First-principles data

Formula & Symmetry & System & Theory & Remark & Result \\
\hline
Q³ α-cristobalite SiO2(101) surface (4.9 SiOH nm⁻²) & - & band of the Si-O stretch of OH bonded to Si and Zr (one mode per cell) at the reacting site after the step O-SiMe3* + ZrCl4 → O-ZrCl3* + SiMe3Cl (earlier: SiMe3(NMe2) binds at O-H and loses NMe2 as HNMe2), lateral cell size 1.6 nm² & rev-vdW-DF2 & such values missed their lab check in r2SCAN+rVV10; the product may have lower forms; less sure, as it couples to atoms that were held & ω_harm 806 cm-1 \\
H-passivated Si(100)-2×1 surface made up of H–Si–Si–H dimers & - & band of the C-C stretch of CH3 bonded to C (mixed with the C-C stretch of CH bonded to two C; the higher in wavenumber of 2 such; 2 modes per cell) at the reacting site after the step Si-H* + Ir(acac)3 → Si-Ir(acac)2* + Hacac, lateral cell size 1.2 nm² & rev-vdW-DF2 & the product may have lower forms & intensity-weighted band centre (harmonic) 1261 cm-1 \\
β-Si3N4(0001) with 6.0 NH2/nm² and 6.0 NH/nm² & - & band of the N-C stretch of CH2 bonded to C and N (mixed with the C-C stretch of CH3 bonded to C; rock of CH3 bonded to C; the lower in wavenumber of 2 such; one mode per cell) at the reacting site before the step N-Hf(NH2)(NEtMe)2* + NH3 → N-Hf(NH2)2(NEtMe)* + HNEtMe (earlier: Hf(NEtMe)4 binds at N-H and loses NEtMe as HNEtMe, then NH3 replaces the grafted group's NEtMe with NH2, releasing HNEtMe), lateral cell size 1.5 nm² & rev-vdW-DF2 & such values missed their lab check in r2SCAN+rVV10 & ω_harm 874 cm-1 \\
wurtzite GaN & P63mc & B_Ga-Sc_Ga complex, charge +1, Cs symmetry, local vibrational mode: the 4th highest of 8, mostly of atoms other than the defect's B, in a phonon gap & r2SCAN & its lab check passed, but had no case like this & harmonic vibrational wavenumber 502 cm-1; ν̃_harm (¹⁴N → ¹⁵N at an N 1.49 Å from the defect B) 494 cm-1 \\
Mo(110) with no preadsorbed species & - & band of the symmetric C-H stretch of CH3 bonded to C (one mode per cell) at the reacting site after the step ZnEt2 → ZnEt* + Et*, lateral cell size 1.1 nm² & r2SCAN+rVV10 & such values missed their lab check in r2SCAN+rVV10; the product may have lower forms & ω_harm 2964 cm-1; Morse estimate of the anharmonic vibrational wave number 2833 cm-1; harmonic wavenumber with deuterium substituted for hydrogen 2131 cm-1 \\